DFT results

BaGe2 (R-3m); SCAN; density of states within about 0.2 eV of the Fermi level: 0.184 states/eV per atom; mean Fermi velocity: 4.001 10⁵ m/s